Task: estimate the r²SCAN+rVV10 result for a single Ta adatom on Cu(111) under 1.5% of biaxial tension.
Answer: shortest adatom–Cu bond length at the saddle point of the hop with the lowest activation energy 2.43 Å, perpendicular height at the transition state for the most favourable hop, referenced to the clean surface's highest atom 1.83 Å, QTAIM (Bader) charge at the saddle point of the lowest-barrier hop 0.63 e and adatom spin moment magnitude (Hirshfeld) at the lowest-barrier hopping saddle point 2.08 μB